With r2SCAN+rVV10 with spin–orbit coupling, we obtain for Nb-for-Te substitution in a freestanding 2H-phase MoTe2 monolayer (remark: such values missed their lab check) a transition level above valence band (-1/-2) of 1.63 eV, a transition level below conduction band (-1/-2) of -0.59 eV and a transition level relative to the vacuum level (-1/-2) of -3.32 eV.

Calculations on the reaction C2H5* + H* → C2H6(g) (recombinative desorption) at two neighbouring top atoms (N-C2H5 and N-H) on otherwise H-covered InN(000-1) (H on three top atoms in four, 1.30 nm² cell) with r2SCAN+rVV10 (remark: this method missed its lab check on barriers; a spin crossing wasn't calculated; its electronic state is in doubt) yield an activation barrier of 3.76 eV and a reverse barrier (from the adsorbed products) of 0.25 eV.

Calculations on the band of the Si-O stretch of OH bonded to Si (mixed with the bend of OH bonded to Si; motion of the slab's own bonds; 6 modes per cell) at the reacting site after the step O-SiMe3* + [AlMe2(OiPr)]2 → O-Al2Me3(OiPr)2* + SiMe4 (earlier: SiMe3(NMe2) binds at O-H and loses NMe2 as HNMe2) on hydroxylated (101) face of α-cristobalite SiO2 with 4.9 OH nm⁻² present as single silanols (cell covering 1.6 square nanometres) with r2SCAN+rVV10 (remark: such values missed their lab check in r2SCAN+rVV10; the product may have lower forms) yield a harmonic wavenumber (intensity-weighted mean) of 920 cm-1 and a harmonic wavenumber with D in place of H of 844 cm-1.

With HSE06 ΔSCF on r2SCAN geometries, we obtain for an Al_Ti-Mg_Ti pair in tetragonal TiSrO3 (space group #140) (charge -1, atom: Al with 6 O at 1.80 to 1.95 Å, part of the defect) (remark: such values missed their lab check, which had only other elements) a core-level Al 2p binding-energy shift (relative to Al on Ti's site at charge -1) of 0.00 eV.